DFT results

At the HSE06 level, tetragonal calcium titanium oxide perovskite shows an a-axis lattice constant of 5.362 angstrom, a length of lattice vector c of 7.754 angstrom, a calculated density of 4.051 g/cm^3, an average distance from each atom to its closest neighbor of 2.039 angstrom and an average distance between Ti and its 6 nearest neighbours of 1.941 angstrom. In the lab, it shows a = 5.498, c = 7.783 Å (tetragonal I4/mcm, high-temperature phase, above 1498 K transition). In the lab, CaTiO3 (Pnma) shows a density of 4.1 g/cm³ (293 K). According to r2SCAN, Hf4FeSi in P4/mcc has a volume of 18.5 Å³ per atom.